Calculated properties

Q: What does r²SCAN+rVV10 give for a surface Zn atom (bonded to 4 O; 1.3 Å below the adsorbate-free surface's top heavy atom) beside the adsorbed product of the step OH* + CF3COOH → O2CCF3* + H2O on hydroxylated (0001) surface of wurtzite ZnO with 5.6 bridging OH groups per nm² (surface concentration Γ = 0.92 nm⁻²) (remark: the slab has an unscreened polarization field; the product may have lower forms)?
A: The shortest bond length Zn-O is 1.96 Å and the longest bond length Zn-O is 2.12 Å.

Task: estimate the r²SCAN+rVV10 result for a surface Zn atom (bonded to 3 O, and to O of the adsorbate; 1.8 Å below the adsorbate-free surface's top heavy atom) beside intact adsorbed dicobalt hexacarbonyl tert-butylacetylene on clean amorphous InGaZnO4 surface (surface concentration Γ = 0.86 nm⁻²) (remark: one small patch, and a learned potential made the glass).
Answer: shortest bond length Zn-O 1.89 Å, longest bond length Zn-O 1.96 Å and bond length Zn-O (to the adsorbate) 2.25 Å